According to HSE06 hybrid DFT, monoclinic V2SnCaO8 in C2/m has a computed electronic band gap of 4.7 eV.

According to r2SCAN meta-GGA, W2Rh3Ir3 in P-6m2 has a Fermi-level DOS including spin-orbit effects of 0.66 per eV per atom and a cohesive energy with SOC of 6.60 eV per atom.

At the r2SCAN meta-GGA level, PtTiO4 in I41md shows a conduction-band effective mass of 1.10 m₀.

According to r2SCAN meta-GGA, tetragonal RuCaSi in P4/nmm has a shear modulus of 48.0 GPa, an E of 118 GPa, a Poisson ratio (ν) of 0.23, a theoretical density of 4.68 g cm⁻³, an inverse volume compressibility of 63.2 GPa and a universal anisotropy factor AU of 1.5.

According to r2SCAN meta-GGA, Sc2NiRh5B2 in P4/mbm has a Sc 3d PDOS per atom integrated over occupied states of 1.7, a centre of gravity of the occupied Sc 3d states with respect to the Fermi energy of -2.89 eV, a Ni 3d PDOS per atom integrated over occupied states of 8.6, a centre of gravity of the occupied Ni 3d states with respect to the Fermi energy of -2.02 eV, a Rh 4d PDOS per atom integrated over occupied states of 8.3 and a centre of gravity of the occupied Rh 4d states with respect to the Fermi energy of -3.16 eV.

According to r2SCAN meta-GGA, tetragonal GaMg2BaGe in I4mm has a Ga–Ge nearest-neighbor distance of 2.59 Å, a Mg–Ge nearest-neighbor distance of 2.83 Å and a Ba–Ge nearest-neighbor distance of 3.52 Å.

According to r2SCAN+U, trigonal CrAlCu2O4 in P-3m1 has a ⟨q_Bader⟩(Cu) of 0.58 e, a ⟨q_Bader⟩(Al) of 2.58 e, a ⟨q_Bader⟩(Cr) of 1.84 e and a ⟨q_Bader⟩(O) of -1.40 e.

At the r2SCAN meta-GGA level, cubic Sn4Ru4Sr3 in I-43m shows a shear modulus of 39.0 GPa, an E of 102 GPa, a Poisson ratio (ν) of 0.31, a theoretical density of 7.09 g cm⁻³, an inverse volume compressibility of 89.6 GPa and a universal anisotropy factor AU of 0.03.

At the r2SCAN meta-GGA level, hexagonal Cu4Ni2Hf3 in P-62m shows an imaginary part of the dielectric constant due to interband transitions at 3 eV of 17 and an imaginary part of the dielectric constant due to interband transitions at 5 eV of 8.4.

According to r2SCAN+U, monoclinic VPrO3 in P21/c has a total mag. moment w/o 4f contribution of 0.00 μB per formula unit.

According to HSE06 hybrid DFT, orthorhombic ZnLaCsSe3 in Cmcm has a computed electronic band gap of 3.1 eV.

According to HSE06 hybrid DFT, trigonal Fe2CeBa3O8 in P-3m1 has a computed electronic band gap of 3.5 eV.

At the r2SCAN meta-GGA level, cubic Ag6CaO8 in Fm-3m shows a reflectance (λ = 450 nm) of 31 %, a reflectance (λ = 550 nm) of 20 %, a reflectance (λ = 633 nm) of 20 % and a reflectance (λ = 650 nm) of 19 %.

According to r2SCAN+U, triclinic CrAl3Ca4SiBO14 in P1 has a V/N of 12 Å3/atom.

According to r2SCAN meta-GGA, tetragonal ordered Hf0.5Zr1.5Cu in P4/mmm has a volume-normalised absorption cross-section of a small spherical particle in water over 400–700 nm of 18 μm²/μm³ and a volume-normalised absorption cross-section of a small spherical particle in water over 700–1350 nm of 4.7 μm²/μm³.

At the r2SCAN meta-GGA level, tetragonal Sn2Ga2Sr in I4/mmm shows a closest Ga–Ga contact distance of 2.49 Å, a Ga–Sn nearest-neighbor distance of 2.84 Å and a Sr–Sn nearest-neighbor distance of 3.59 Å.